r2SCAN predicts that a substitutional zirconium impurity at the carbon site in 4H-silicon carbide (4H phase, k site of the C sublattice, net charge +2, with off-center relaxation of Zr) has a distance from Zr to Si (the nearest Si among the neighbors of Zr and of its starting site) of 2.34 Å, a stretching force constant between Zr and Si (the nearest Si among the neighbors of Zr and of its starting site) of 17.5 eV/Å², a distance from Zr to C (the nearest C among the neighbors of Zr and of its starting site) of 2.36 Å, a stretching force constant between Zr and C (the nearest C among the neighbors of Zr and of its starting site) of 6.9 eV/Å², a distance from Zr to Si (the 2nd nearest Si among the neighbors of Zr and of its starting site) of 2.37 Å and a stretching force constant between Zr and Si (the 2nd nearest Si among the neighbors of Zr and of its starting site) of 13.0 eV/Å².